Computed values

Within r2SCAN with a full core hole, an O atom (neighbours Ga at 1.81 Å (which has 5 O), Zn at 2.01 Å (4 O), In at 2.09 Å (6 O), In at 2.48 Å (6 O)) in amorphous oxide with a metal composition of In:Ga:Zn = 3:1:2 (non-defective cell, melt-quench realization 2, spectrum broadened by 1 eV, photon energies calibrated using the experimental ZnO peak) (remark: not checked against measurements; a learned potential made the glass) is found to have an O K-edge absorption cross section at the 1st of 5 peaks of 0.86 Mb, a peak absorption cross section at the oxygen K edge (2nd peak out of 5) of 0.94 Mb, a photoabsorption cross-section σ at the 3rd of 5 O K-edge peaks of 0.85 Mb, a peak absorption cross section σ_peak at the oxygen K edge (4th peak out of 5) of 0.58 Mb and a peak absorption cross section σ_peak at the oxygen K edge (5th peak out of 5) of 0.42 Mb. An O atom (of a hydroxyl; neighbours Zn at 1.96 Å (which has 4 O), In at 2.13 Å (5 O); H at 0.979 Å; 0.98 Å from the defect) at interstitial H (charge +1; as a hydroxyl; nearest metals Zn at 2.3 Å, In at 2.5 Å, Zn at 2.6 Å, In at 2.7 Å and Zn at 3.2 Å) in amorphous oxide with a metal composition of In:Ga:Zn = 1:1:2 (1 eV broadening, energies calibrated against the measured ZnO peak) was studied in LAK with a full core hole on r2SCAN geometries (remark: not checked against measurements; a learned potential made the glass), where its cross-section at the top of the only O K-edge NEXAFS peak equals 1.31 Mb. Within r2SCAN with a full core hole, an O atom (neighbours In at 2.06 Å (which has 5 O), In at 2.06 Å (6 O), In at 2.14 Å (5 O), In at 2.64 Å (6 O)) in amorphous InGaZnO4 of low density (5.24 g/cm³) (defect-free, quenched sample 3, 1 eV broadening, energy scale calibrated to ZnO's measured peak) (remark: not checked against measurements; a learned potential made the glass) is found to have an O K-edge absorption cross section at the 1st of 3 peaks of 1.15 Mb, a peak absorption cross section at the oxygen K edge (2nd peak out of 3) of 0.72 Mb and a photoabsorption cross-section σ at the 3rd of 3 O K-edge peaks of 0.38 Mb. An O atom (neighbours Ga at 1.89 Å (which has 4 O), In at 2.14 Å (6 O), In at 2.18 Å (5 O), In at 2.47 Å (6 O)) in amorphous oxide with a metal composition of In:Ga:Zn = 1:2:1 (non-defective cell, melt-quench realization 4, spectrum broadened by 1 eV, photon energies calibrated using the experimental ZnO peak) was studied in r2SCAN with a full core hole (remark: not checked against measurements; a learned potential made the glass), where its O K-edge absorption cross section at the 1st of 2 peaks equals 1.04 Mb and its peak absorption cross section at the oxygen K edge (2nd peak out of 2) equals 0.99 Mb.